First-principles data

Task: estimate the r²SCAN on HSE06 geometries result for the Al–Si complex (AlY–SiY) in cubic yttria (Ia-3) (charge 0, spin 1/2, on the Y site with 6 O at a mean 2.28 Å and the Y site with 6 O at a mean 2.28 Å, about C1 symmetry, nucleus: Y with 6 O at 2.22 to 2.79 Å, 3.91 Å from the atom with the most spin) (remark: hardly checked against measurements for such a metal; this charge is never the stable one; the orbital term is left out, and may be large; the isotropic part lacks core polarization).
Answer: ⁸⁹Y isotropic hyperfine coupling constant -67.7 MHz and axial component b of the ⁸⁹Y hyperfine tensor (where A∥ = a + 2b) -5.43 MHz